DFT results

formula  method  remark  result
tetragonal ZnSiAs₂(110) deposited on orthorhombic Au₂O₃(010)  r2SCAN+rVV10  -  work of separation 3.09 J/m²; shortest distance across 1.70 Å; interface dipole -0.98 eV
BiGa₀.₂₅Sc₀.₇₅O₃–Sr₀.₅Pb₀.₅TiO₃ heterointerface (substrate: BiGa₀.₂₅Sc₀.₇₅O₃(001))  a dielectric-dependent hybrid with spin–orbit coupling  -  hole barrier from the first layer into the second -0.027 eV; computed first layer's gap 3.355 eV; computed second layer's gap 2.618 eV
P4/nmm HfSiS(001) on R-3m CdCN2(01-12)  r2SCAN+rVV10 with HSE06 band edges  this method failed a lab check: a barrier's change between two metals on one substrate  electron barrier 1.89 eV; hole barrier 1.70 eV
Pbam PbZrO3(001) on P-4m2 InGaAs2(001) [zincblende (100)]  r2SCAN+rVV10 with HSE06 band edges  -  valence offset (film less substrate) -1.85 eV; conduction offset (film less substrate) 1.12 eV
O-terminated PtCoO₂(0001) (delafossite type) covered by Os(0001)  r2SCAN+rVV10  -  work of separation 3.50 J/m²; work of adhesion (at most twice the metal's surface energy) 3.50 J/m²; contact angle 92 degrees; spacing 2.03 Å
SiGe(100)/α-FeSi₂ interface  r²SCAN  -  interface energy 1.49 J/m²
stack of two GeP monolayers  r2SCAN+rVV10  -  work of separation 0.284 J/m²; shear stiffness 32.5 GPa/nm; gap between the layers' outermost nuclei 1.830 Å
cubic InSb(111)A/orthorhombic BaSi₂O₅(100)  r2SCAN+rVV10 with HSE06 band edges  -  valence offset (film less substrate) 4.03 eV; conduction offset (film less substrate) -2.56 eV